Calculated properties

[DFT (PBEsol)] Mg2ZrIr3 in Cmmm (remark: without LO-TO splitting): highest phonon wavenumber at q = 0 (without LO–TO splitting) = 359 cm-1
[DFT (PBEsol)] Hf3N in P6_322, hexagonal (remark: without LO-TO splitting): highest phonon wavenumber at q = 0 (without LO–TO splitting) = 538 cm-1
[DFT (PBEsol)] AlZn2Cu in I4/mmm, tetragonal (remark: without LO-TO splitting): highest phonon wavenumber at q = 0 (without LO–TO splitting) = 284 cm-1
[DFT (PBEsol)] ordered W0.75Mo0.25C in P-6m2, hexagonal (remark: without LO-TO splitting): highest phonon wavenumber at q = 0 (without LO–TO splitting) = 751 cm-1
[DFT (PBEsol)] SrMnZrN3 in P21/m (remark: without LO-TO splitting): highest phonon wavenumber at q = 0 (without LO–TO splitting) = 685 cm-1
[DFT (PBEsol)] NbRh2Zn in I4/mmm (remark: without LO-TO splitting): highest phonon wavenumber at q = 0 (without LO–TO splitting) = 218 cm-1
[DFT (PBEsol)] GaNiRuMn in F-43m, cubic (remark: without LO-TO splitting): highest phonon wavenumber at q = 0 (without LO–TO splitting) = 236 cm-1
[DFT (PBEsol)] Al6CuRh5 in Immm, orthorhombic (remark: without LO-TO splitting): highest phonon wavenumber at q = 0 (without LO–TO splitting) = 371 cm-1
[DFT (PBEsol)] ZrYGe in P4/nmm, tetragonal (remark: without LO-TO splitting): highest phonon wavenumber at q = 0 (without LO–TO splitting) = 234 cm-1
[PET-OMAD-S (machine-learned potential)] Ta2NbWC4 in R3m (remark: without LO-TO splitting): highest phonon wavenumber at q = 0 (without LO–TO splitting) = 701 cm-1
[DFT (PBEsol)] Pd2Co in Immm, orthorhombic (remark: without LO-TO splitting): highest phonon wavenumber at q = 0 (without LO–TO splitting) = 228 cm-1
[PET-OMAD-S (machine-learned potential)] ZrTi2WN2 in Amm2 (remark: without LO-TO splitting): highest phonon wavenumber at q = 0 (without LO–TO splitting) = 676 cm-1